{"compound": "B2 ruthenium aluminide", "system": "S incorporated on the Ru sublattice", "method": "PBEsol", "remark": "not checked against measurements", "change in defect formation energy at -1.5% volumetric strain under hydrostatic deformation [meV]": 94, "change in defect formation energy at +1.5% volumetric strain under hydrostatic deformation [meV]": -99, "formation energy shift under -2% in-plane biaxial strain on (001) [meV]": 96, "formation energy shift under +2% in-plane biaxial strain on (001) [meV]": -175, "strain-induced shift in formation energy, uniaxial stress along [100], ε = -1% [meV]": 18, "strain-induced shift in formation energy, uniaxial stress along [100], ε = +1% [meV]": -27}
{"compound": "4H-SiC", "space_group": "P63mc", "system": "Cl on C's site next to a vacancy of Si, in its lowest form at each charge", "method": "HSE06", "remark": "the spin is unsure; not checked against measurements", "hydrostatic strain-induced shift in formation energy for charge state q = +1 at ΔV/V = -1.5%, with E_F at the valence band maximum [meV]": 158, "hydrostatic strain-induced shift in formation energy for charge state q = +1 at ΔV/V = +1.5%, with E_F at the valence band maximum [meV]": -168, "strain-induced shift in formation energy under -2% in-plane biaxial strain on (001), q = +1, E_F = E_VBM [meV]": 404, "strain-induced shift in formation energy under +2% in-plane biaxial strain on (001), q = +1, E_F = E_VBM [meV]": -345, "change in defect formation energy at -1% strain under uniaxial stress along [100] for charge state +1, most favorable orientation, Fermi level at the VBM [meV]": 130, "change in defect formation energy at +1% strain under uniaxial stress along [100] for charge state +1, most favorable orientation, Fermi level at the VBM [meV]": -64}
{"compound": "quartz (silica)", "space_group": "P3₂21, no. 154", "system": "S-Ga pair (S_O–Ga_Si), in its lowest form at each charge", "method": "HSE06", "remark": "depends on the cell's size; not checked against measurements", "hydrostatic strain-induced shift in formation energy for charge state q = +1 at ΔV/V = -1.5%, with E_F at the valence band maximum [meV]": -45, "hydrostatic strain-induced shift in formation energy for charge state q = +1 at ΔV/V = +1.5%, with E_F at the valence band maximum [meV]": 68, "strain-induced shift in formation energy under -2% in-plane biaxial strain on (001), q = +1, E_F = E_VBM [meV]": 14, "strain-induced shift in formation energy under +2% in-plane biaxial strain on (001), q = +1, E_F = E_VBM [meV]": 124, "change in defect formation energy at -1% strain under uniaxial stress along [100] for charge state +1, most favorable orientation, Fermi level at the VBM [meV]": -40, "change in defect formation energy at +1% strain under uniaxial stress along [100] for charge state +1, most favorable orientation, Fermi level at the VBM [meV]": -34}
{"compound": "alpha-aluminum oxide", "space_group": "R-3c, no. 167", "system": "Zn-C pair (Zn_Al–C_Al), in its lowest form at each charge", "method": "HSE06", "remark": "the supercell may bias an open shell's anisotropy; not checked against measurements", "hydrostatic strain-induced shift in formation energy for charge state q = -1 at ΔV/V = -1.5%, with E_F at the valence band maximum [meV]": 119, "hydrostatic strain-induced shift in formation energy for charge state q = -1 at ΔV/V = +1.5%, with E_F at the valence band maximum [meV]": -127, "strain-induced shift in formation energy under -2% in-plane biaxial strain on (001), q = -1, E_F = E_VBM [meV]": -74, "strain-induced shift in formation energy under +2% in-plane biaxial strain on (001), q = -1, E_F = E_VBM [meV]": -226, "change in defect formation energy at -1% strain under uniaxial stress along [100] for charge state -1, most favorable orientation, Fermi level at the VBM [meV]": -25, "change in defect formation energy at +1% strain under uniaxial stress along [100] for charge state -1, most favorable orientation, Fermi level at the VBM [meV]": -45}
{"compound": "ZB indium phosphide", "system": "vacancy-S pair (Va_In–S_P), in its lowest form at each charge", "method": "HSE06", "hydrostatic strain-induced shift in formation energy for charge state q = -1 at ΔV/V = -1.5%, with E_F at the valence band maximum [meV]": -97, "hydrostatic strain-induced shift in formation energy for charge state q = -1 at ΔV/V = +1.5%, with E_F at the valence band maximum [meV]": 70, "formation energy shift for q = -1 at E_F = E_V under -2% in-plane biaxial strain on (001), energetically preferred orientation [meV]": -253, "formation energy shift for q = -1 at E_F = E_V under +2% in-plane biaxial strain on (001), energetically preferred orientation [meV]": -87, "change in defect formation energy at -1% strain under uniaxial stress along [110] for charge state -1, most favorable orientation, Fermi level at the VBM [meV]": -106, "change in defect formation energy at +1% strain under uniaxial stress along [110] for charge state -1, most favorable orientation, Fermi level at the VBM [meV]": -26}
{"compound": "wurtzite aluminum nitride", "system": "Be-B pair (Be_Al–B_Al), in its lowest form at each charge", "method": "HSE06", "remark": "not checked against measurements", "formation energy relative to the unstrained crystal at -1.5% hydrostatic volume strain, defect charge 0 [meV]": -232, "formation energy relative to the unstrained crystal at +1.5% hydrostatic volume strain, defect charge 0 [meV]": 220, "formation enthalpy change of the defect in charge state 0 with -2% equibiaxial strain in the (001) plane [meV]": -453, "formation enthalpy change of the defect in charge state 0 with +2% equibiaxial strain in the (001) plane [meV]": 362, "E_form(ε = -1%) − E_form(ε = 0), uniaxial σ ∥ [100], q = 0, lowest-energy orientation [meV]": -106, "E_form(ε = +1%) − E_form(ε = 0), uniaxial σ ∥ [100], q = 0, lowest-energy orientation [meV]": 31}
{"compound": "diamond-cubic germanium", "system": "F-Al pair (Fᵢ–Al_Ge), in its lowest form at each charge", "method": "HSE06", "formation energy relative to the unstrained crystal at -1.5% hydrostatic volume strain, defect charge 0 [meV]": 127, "formation energy relative to the unstrained crystal at +1.5% hydrostatic volume strain, defect charge 0 [meV]": -124, "change in defect formation energy at +2% biaxial strain in the (001) plane, most favorable orientation, charge state 0 [meV]": -218, "E_form(ε = -1%) − E_form(ε = 0), uniaxial σ ∥ [110], q = 0, lowest-energy orientation [meV]": 24, "E_form(ε = +1%) − E_form(ε = 0), uniaxial σ ∥ [110], q = 0, lowest-energy orientation [meV]": -83}
{"compound": "rutile SnO2", "space_group": "P42/mnm", "system": "Ca on Sn's site, in its lowest form at each charge", "method": "HSE06", "remark": "the supercell may bias an open shell's anisotropy; not checked against measurements", "formation energy relative to the unstrained crystal at -1.5% hydrostatic volume strain, defect charge 0 [meV]": 248, "formation energy relative to the unstrained crystal at +1.5% hydrostatic volume strain, defect charge 0 [meV]": -248, "formation enthalpy change of the defect in charge state 0 with -2% equibiaxial strain in the (001) plane [meV]": 410, "formation enthalpy change of the defect in charge state 0 with +2% equibiaxial strain in the (001) plane [meV]": -396, "ΔE_f (q = 0) at -1% strain under uniaxial stress along [100] [meV]": 38, "ΔE_f (q = 0) at +1% strain under uniaxial stress along [100] [meV]": -45}
{"compound": "zinc-blende aluminum arsenide", "system": "Mn incorporated on the Al sublattice, in its lowest form at each charge", "method": "HSE06", "remark": "not checked against measurements", "hydrostatic strain-induced shift in formation energy for charge state q = -1 at ΔV/V = -1.5%, with E_F at the valence band maximum [meV]": 40, "hydrostatic strain-induced shift in formation energy for charge state q = -1 at ΔV/V = +1.5%, with E_F at the valence band maximum [meV]": -42, "formation energy shift for q = -1 at E_F = E_V under -2% in-plane biaxial strain on (001), energetically preferred orientation [meV]": -27, "formation energy shift for q = -1 at E_F = E_V under +2% in-plane biaxial strain on (001), energetically preferred orientation [meV]": -194, "change in defect formation energy at -1% strain under uniaxial stress along [110] for charge state -1, most favorable orientation, Fermi level at the VBM [meV]": -49, "change in defect formation energy at +1% strain under uniaxial stress along [110] for charge state -1, most favorable orientation, Fermi level at the VBM [meV]": -47}
{"compound": "wurtzite gallium nitride", "system": "S-Mn pair (S_N–Mn_Ga), in its lowest form at each charge", "method": "HSE06", "remark": "the pair may not be bound; a doubtful electronic state; not checked against measurements", "hydrostatic strain-induced shift in formation energy for charge state q = +2 at ΔV/V = -1.5%, with E_F at the valence band maximum [meV]": 226, "strain-induced shift in formation energy under -2% in-plane biaxial strain on (001), q = +2, E_F = E_VBM [meV]": 512, "strain-induced shift in formation energy under +2% in-plane biaxial strain on (001), q = +2, E_F = E_VBM [meV]": -419, "change in defect formation energy at -1% strain under uniaxial stress along [100] for charge state +2, most favorable orientation, Fermi level at the VBM [meV]": 141, "change in defect formation energy at +1% strain under uniaxial stress along [100] for charge state +2, most favorable orientation, Fermi level at the VBM [meV]": -74}
{"compound": "HfSiO4", "space_group": "I41/amd", "system": "F on O's site next to Ti on Hf's site, in its lowest form at each charge", "method": "HSE06", "remark": "not checked against measurements", "hydrostatic strain-induced shift in formation energy for charge state q = +1 at ΔV/V = -1.5%, with E_F at the valence band maximum [meV]": -127, "hydrostatic strain-induced shift in formation energy for charge state q = +1 at ΔV/V = +1.5%, with E_F at the valence band maximum [meV]": 115, "strain-induced shift in formation energy under -2% in-plane biaxial strain on (001), q = +1, E_F = E_VBM [meV]": -345, "strain-induced shift in formation energy under +2% in-plane biaxial strain on (001), q = +1, E_F = E_VBM [meV]": 241, "change in defect formation energy at -1% strain under uniaxial stress along [100] for charge state +1, most favorable orientation, Fermi level at the VBM [meV]": -107, "change in defect formation energy at +1% strain under uniaxial stress along [100] for charge state +1, most favorable orientation, Fermi level at the VBM [meV]": 31}
{"compound": "zinc-blende ZnSe", "space_group": "F-43m, no. 216", "system": "P incorporated on the Se sublattice, in its lowest form at each charge", "method": "HSE06", "remark": "not checked against measurements", "hydrostatic strain-induced shift in formation energy for charge state q = +1 at ΔV/V = -1.5%, with E_F at the valence band maximum [meV]": 96, "hydrostatic strain-induced shift in formation energy for charge state q = +1 at ΔV/V = +1.5%, with E_F at the valence band maximum [meV]": -100, "formation energy shift for q = +1 at E_F = E_V under -2% in-plane biaxial strain on (001), energetically preferred orientation [meV]": -8, "formation energy shift for q = +1 at E_F = E_V under +2% in-plane biaxial strain on (001), energetically preferred orientation [meV]": -99, "change in defect formation energy at -1% strain under uniaxial stress along [110] for charge state +1, most favorable orientation, Fermi level at the VBM [meV]": 5, "change in defect formation energy at +1% strain under uniaxial stress along [110] for charge state +1, most favorable orientation, Fermi level at the VBM [meV]": -31}
{"compound": "diamond cubic Si", "space_group": "Fd-3m", "system": "Sb on Si's site next to interstitial C, in its lowest form at each charge", "method": "HSE06", "hydrostatic strain-induced shift in formation energy for charge state q = +1 at ΔV/V = -1.5%, with E_F at the valence band maximum [meV]": 190, "hydrostatic strain-induced shift in formation energy for charge state q = +1 at ΔV/V = +1.5%, with E_F at the valence band maximum [meV]": -185, "formation energy shift for q = +1 at E_F = E_V under -2% in-plane biaxial strain on (001), energetically preferred orientation [meV]": 53, "formation energy shift for q = +1 at E_F = E_V under +2% in-plane biaxial strain on (001), energetically preferred orientation [meV]": -376, "change in defect formation energy at -1% strain under uniaxial stress along [110] for charge state +1, most favorable orientation, Fermi level at the VBM [meV]": 23, "change in defect formation energy at +1% strain under uniaxial stress along [110] for charge state +1, most favorable orientation, Fermi level at the VBM [meV]": -92}
{"compound": "HfO2", "space_group": "Pca21", "system": "N on O's site next to N on O's site, in its lowest form at each charge", "method": "HSE06", "remark": "the supercell may bias an open shell's anisotropy; not checked against measurements", "hydrostatic strain-induced shift in formation energy for charge state q = +3 at ΔV/V = -1.5%, with E_F at the valence band maximum [meV]": 239, "hydrostatic strain-induced shift in formation energy for charge state q = +3 at ΔV/V = +1.5%, with E_F at the valence band maximum [meV]": -261, "strain-induced shift in formation energy under -2% in-plane biaxial strain on (001), q = +3, E_F = E_VBM [meV]": 524, "strain-induced shift in formation energy under +2% in-plane biaxial strain on (001), q = +3, E_F = E_VBM [meV]": -616, "ΔE_f (q = +3, E_F = E_VBM) at -1% strain under uniaxial stress along [100] [meV]": 135, "ΔE_f (q = +3, E_F = E_VBM) at +1% strain under uniaxial stress along [100] [meV]": -142}
{"compound": "ordered Hf₀.₅Zr₀.₅O₂", "space_group": "Pc, no. 7", "system": "vacancy-La pair (Va_O–La_Zr), an ordered alloy, in its lowest form at each charge", "method": "HSE06", "remark": "not checked against measurements", "hydrostatic strain-induced shift in formation energy for charge state q = -1 at ΔV/V = -1.5%, with E_F at the valence band maximum [meV]": 192, "hydrostatic strain-induced shift in formation energy for charge state q = -1 at ΔV/V = +1.5%, with E_F at the valence band maximum [meV]": -188, "strain-induced shift in formation energy under -2% in-plane biaxial strain on (001), q = -1, E_F = E_VBM [meV]": 312, "strain-induced shift in formation energy under +2% in-plane biaxial strain on (001), q = -1, E_F = E_VBM [meV]": -313, "ΔE_f (q = -1, E_F = E_VBM) at -1% strain under uniaxial stress along [100] [meV]": 20, "ΔE_f (q = -1, E_F = E_VBM) at +1% strain under uniaxial stress along [100] [meV]": -23}
{"compound": "ZnTe", "space_group": "F-43m", "system": "P on Te's site next to interstitial H, in its lowest form at each charge", "method": "HSE06", "remark": "the pair may not be bound; not checked against measurements", "hydrostatic strain-induced shift in formation energy for charge state q = -2 at ΔV/V = -1.5%, with E_F at the valence band maximum [meV]": -63, "hydrostatic strain-induced shift in formation energy for charge state q = -2 at ΔV/V = +1.5%, with E_F at the valence band maximum [meV]": 53, "formation energy shift for q = -2 at E_F = E_V under -2% in-plane biaxial strain on (001), energetically preferred orientation [meV]": -219, "formation energy shift for q = -2 at E_F = E_V under +2% in-plane biaxial strain on (001), energetically preferred orientation [meV]": -159, "change in defect formation energy at -1% strain under uniaxial stress along [110] for charge state -2, most favorable orientation, Fermi level at the VBM [meV]": -128, "change in defect formation energy at +1% strain under uniaxial stress along [110] for charge state -2, most favorable orientation, Fermi level at the VBM [meV]": -46}
{"compound": "wurtzite ZnO", "space_group": "P63mc", "system": "Ag on Zn's site next to interstitial H, in its lowest form at each charge", "method": "HSE06", "remark": "not checked against measurements", "formation energy relative to the unstrained crystal at -1.5% hydrostatic volume strain, defect charge 0 [meV]": 176, "formation energy relative to the unstrained crystal at +1.5% hydrostatic volume strain, defect charge 0 [meV]": -173, "formation enthalpy change of the defect in charge state 0 with -2% equibiaxial strain in the (001) plane [meV]": 200, "formation enthalpy change of the defect in charge state 0 with +2% equibiaxial strain in the (001) plane [meV]": -275, "E_form(ε = -1%) − E_form(ε = 0), uniaxial σ ∥ [100], q = 0, lowest-energy orientation [meV]": 31, "E_form(ε = +1%) − E_form(ε = 0), uniaxial σ ∥ [100], q = 0, lowest-energy orientation [meV]": -38}
{"compound": "zinc-blende gallium arsenide", "space_group": "F-43m, no. 216", "system": "Ga antisite on the As site, in its lowest form at each charge", "method": "HSE06", "remark": "the spin is unsure", "formation energy relative to the unstrained crystal at -1.5% hydrostatic volume strain, defect charge 0 [meV]": 58, "formation energy relative to the unstrained crystal at +1.5% hydrostatic volume strain, defect charge 0 [meV]": -63, "change in defect formation energy at +2% biaxial strain in the (001) plane, most favorable orientation, charge state 0 [meV]": -137, "E_form(ε = -1%) − E_form(ε = 0), uniaxial σ ∥ [110], q = 0, lowest-energy orientation [meV]": -25, "E_form(ε = +1%) − E_form(ε = 0), uniaxial σ ∥ [110], q = 0, lowest-energy orientation [meV]": -49}
{"compound": "bixbyite In2O3", "space_group": "Ia-3", "system": "Sn on In's site next to a vacancy of In, in its lowest form at each charge", "method": "HSE06", "remark": "not checked against measurements", "hydrostatic strain-induced shift in formation energy for charge state q = -2 at ΔV/V = -1.5%, with E_F at the valence band maximum [meV]": 57, "hydrostatic strain-induced shift in formation energy for charge state q = -2 at ΔV/V = +1.5%, with E_F at the valence band maximum [meV]": -72, "formation energy shift for q = -2 at E_F = E_V under -2% in-plane biaxial strain on (001), energetically preferred orientation [meV]": -81, "formation energy shift for q = -2 at E_F = E_V under +2% in-plane biaxial strain on (001), energetically preferred orientation [meV]": -228, "change in defect formation energy at -1% strain under uniaxial stress along [110] for charge state -2, most favorable orientation, Fermi level at the VBM [meV]": -35, "change in defect formation energy at +1% strain under uniaxial stress along [110] for charge state -2, most favorable orientation, Fermi level at the VBM [meV]": -61}
{"compound": "cubic yttria", "system": "F-Ca pair (F_O–Ca_Y), in its lowest form at each charge", "method": "HSE06", "remark": "the supercell may bias an open shell's anisotropy; not checked against measurements", "hydrostatic strain-induced shift in formation energy for charge state q = +1 at ΔV/V = -1.5%, with E_F at the valence band maximum [meV]": 57, "hydrostatic strain-induced shift in formation energy for charge state q = +1 at ΔV/V = +1.5%, with E_F at the valence band maximum [meV]": -62, "formation energy shift for q = +1 at E_F = E_V under -2% in-plane biaxial strain on (001), energetically preferred orientation [meV]": 13, "change in defect formation energy at -1% strain under uniaxial stress along [110] for charge state +1, most favorable orientation, Fermi level at the VBM [meV]": 9, "change in defect formation energy at +1% strain under uniaxial stress along [110] for charge state +1, most favorable orientation, Fermi level at the VBM [meV]": -24}